Simulation summary

Sn₂ZrTiO₄S₂ (space group I4mm) by DFT (LDA) (remark: doubtful) → static dielectric constant 63.4
HfZrTiN₃ (space group Imm2), ε_biax = -0.75% in the (001) plane by rev-vdW-DF2 → density of states within about 0.2 eV of the Fermi level 0.383 states/eV per atom, energy relative to the unstrained cell 2.032 meV/atom, mean in-plane stress, positive in tension -3.978 GPa
Sr₂HfRuO₆ (space group I4/m) by r²SCAN+rVV10 (remark: doubtful: it includes the strain energy of another functional's geometry) → formation energy -2.97 eV per atom
AgInOSe (space group Pmm2), at p = 2 GPa by PBE+D3(BJ) → lattice constant a 3.046 Å, lattice constant b 4.093 Å, lattice constant c 6.447 Å, density 6.563 g/cm³, mean distance to the nearest neighbour 2.133 Å, mean distance from the In site to its 2 nearest neighbours 2.175 Å
Nb₂V₂CN₃ (space group Cm), -3% [001] uniaxial strain by r²SCAN+D3(BJ) → density of states within about 0.2 eV of the Fermi level 0.429 states/eV per atom
Sc₃AlGaN₅ (space group Imm2) by DFT (r2SCAN) → lowest optical phonon at the zone centre (negative if imaginary) -82.56 cm⁻¹, mean electronic relative permittivity 7.997, long-wavelength refractive index (mean over directions) 2.828
elpasolite Cs₂LiLaCl₆ by DFT (r2SCAN) → lowest optical phonon at the zone centre (negative if imaginary) 27.11 cm⁻¹, mean electronic relative permittivity 2.777, long-wavelength refractive index (mean over directions) 1.666, birefringence (extraordinary less ordinary index) 0.000
ScGaO₃ (space group Cm) by DFT (PBE) → volume 11.6 Å³ per atom
K₃Cu₃As₂ (space group R-3m), ε_biax = +1.5% in the (0001) plane by DFT (PBEsol) → computed band gap 1.24 eV
Al₄Se₃S (space group P3m1), ε_biax = +0.8% in the (0001) plane by RPBE+D3+SOC → computed band gap 1.23 eV
TiWCu2 (space group P4/mmm) by revPBE (remark: doubtful: it includes the strain energy of another functional's geometry) → formation energy 0.23 eV per atom
SrCa2F6 (space group I4/mmm), +2% biaxial strain in the (001) plane by DFT (PBEsol) → mean electronic relative permittivity 2.256, long-wavelength refractive index (mean over directions) 1.502, birefringence (extraordinary less ordinary index) -0.009
AgCu7O4 (space group P2/m) by B3LYP → computed smallest direct gap 2.263 eV
KBiTi2O6 (space group Amm2), on the lattice of KBiHf2O6 by DFT (PBEsol) → mean distance to the nearest neighbour 2.004 Å, mean distance from the Ti site to its 6 nearest neighbours 2.085 Å
ScGaAs₂ (space group P3m1), at p = 4 GPa by PET-OMat-S (machine-learned potential) → volume 24.7 Å³ per atom
alpha-LiAlO2 (space group R-3m), +0.8% uniaxial strain along [1-100] by DFT (PBE) → computed band gap 6.04 eV
Ge₃N₂O₃ (space group Cmc2₁) by DFT (r2SCAN) → formation energy -0.92 eV per atom
AgTlSe₂ (space group P3m1) by DFT (PBE) → elastic constant C13 24.51 GPa, elastic constant C33 58.86 GPa, elastic constant C44 7.59 GPa, Poisson's ratio (Hill average) 0.387, longitudinal speed of sound in a polycrystal 2.825 km/s, transverse speed of sound in a polycrystal 1.215 km/s
Ba2TiSnO6 (space group Fm-3m), at 6 GPa by PET-OMat-S (machine-learned potential) → volume 13.4 Å³ per atom
Li₂TaVO₆ (space group R3) by GW (G0W0@PBE) → computed smallest direct gap 4.154 eV
Hf3Co3GeSi2 (space group P-6) by DFT (PBEsol) → volume 14.2 Å³ per atom
InAl₃O₆ (space group Cm) by DFT (r2SCAN) → volume 10.5 Å³ per atom
KLiBi₂O₆ (space group R32), -1% [1-100] uniaxial strain by DFT (PBEsol) → energy relative to the unstrained cell 0.662 meV/atom, uniaxial stress, positive in tension -1.375 GPa
ZrWMo2S8 (space group Pmm2), +1% uniaxial strain along [100] by optB88-vdW → energy relative to the unstrained cell 1.072 meV/atom, uniaxial stress, positive in tension 1.659 GPa
Hf₃Ti₂N₅ (space group R-3m), ε_biax = -1.5% in the (0001) plane by DFT (PBEsol) → density of states within about 0.2 eV of the Fermi level 0.332 states/eV per atom, energy relative to the unstrained cell 7.982 meV/atom, mean in-plane stress, positive in tension -7.947 GPa
VTi₂ZrN₄ (space group P2/m), +2% (010) biaxial strain, out-of-plane dimension fixed by DFT (PBE) → computed band gap 0.00 eV
SnSiO₄ (space group C2/m), ε_biax = -1% in the (100) plane by DFT (PBEsol) → mean electron effective mass 0.56 electron masses
SrCa6Ge (space group P4/mmm) by DFT (LDA) (remark: doubtful: the k-mesh, or the interpolation on it, may be too coarse) → density of states within about 0.2 eV of the Fermi level 0.794 states/eV per atom
PbCdSe₂ (space group R3m), at p = 4 GPa by HSE06@PBE → computed band gap 1.10 eV
cubic WO₃, ε_biax = -0.75% in the (001) plane by BLYP (remark: without LO-TO splitting) → highest zone-center phonon frequency 590 cm⁻¹
NbV₃C₄ (space group Pm-3m) by DFT (r2SCAN) → volume 9.6 Å³ per atom
Mn₃InC (space group Pm-3m), constrained to the Ti₃InC lattice by DFT (PBEsol) → mean distance to the nearest neighbour 2.274 Å, mean distance from the Mn site to its 2 nearest neighbours 2.100 Å